{"formula": "Ca2PtO4", "sg": "Cmmm", "xc": "r2SCAN", "volume per atom [Å³/atom]": 14.5}